crystal, space group, system, theory, quadrupole coupling eQVzz/h of ⁷³Ge [MHz], field-gradient asymmetry η, net spin on the atom (in its Voronoi cell) [electrons], net s spin on the atom (in its PAW sphere) [electrons], net p spin on the atom (in its PAW sphere) [electrons], net d spin on the atom (in its PAW sphere) [electrons]
rutile GeO2, P42/mnm, "N on O's site next to N on O's site, charge -1, spin 1/2, about C1 symmetry, nucleus: Ge with 2 N at 1.83 to 1.91 Å and 4 O at 1.89 to 2.00 Å, 1.91 Å from the atom with the most spin", HSE06, -33.5, 0.44, -0.010, -0.005, -0.011, 0.001